First-principles data

GGA-PBEsol predicts that HfZrC2 (P4/mmm) (-1.2% uniaxial strain along [001]) has a lowest optical phonon at the zone centre (negative if imaginary) of 190.0 cm⁻¹.

PET-OMat-S (machine-learned potential) gives Ti3Mo3SiGe2 (#189) an elastic constant C44 of 76.22 GPa.

GGA-PBEsol gives KRbBi2F8 (#10) a density of 5.453 g/cm³, a mean distance to the nearest neighbour of 2.381 Å, a lattice constant a of 7.185 Å, a lattice constant b of 4.144 Å, a lattice constant c of 7.499 Å and a β of the conventional cell of 108.7 °.

r²SCAN gives Sc2TaVO8 (I-4) (-1.5% biaxial strain in the (001) plane) a volume of 10.5 Å³/atom.

MACE-MPA-0 (machine-learned potential) gives HfZrGe2O8 (#8) a volume of 12.8 Å³/atom.

r2SCAN+rVV10 predicts that LuGaYN3 (Imm2) has a mean electron mass of 0.36 m_e.

HSE06@PBE gives InGa3Se3S (#156) (+2.4% biaxial strain in the (0001) plane, other dimensions held) a theoretical smallest direct gap of 1.043 eV.

optB88-vdW gives Au7Ag3Sn2Bi3 (#156) a volume of 23.7 Å³/atom.